reaction SiH2OCH3* → SiHOCH3* + H* on Si-terminated ZrSi2(021) (axes c < a < b) | optB88-vdW//rev-vdW-DF2 (remark: the same calculation in rev-vdW-DF2 missed its lab check) | forward activation barrier from the adsorbed reactant 0.62 eV